Computed values

ordered GaTe₀.₅Se₀.₅ (No. 164) (-2% isotropic strain within the (0001) plane) was studied in PBE+D3(BJ), where its ΔE vs. the undeformed cell equals 7.227 meV/atom and its mean in-plane stress (negative in compression) equals -2.095 GPa.
Within r2SCAN+D3(BJ), SnHfSe₂Te₂ (No. 6) (+2.4% isotropic strain within the (100) plane) (remark: doubtful) is found to have a ΔE vs. the undeformed cell of 10.55 meV/atom.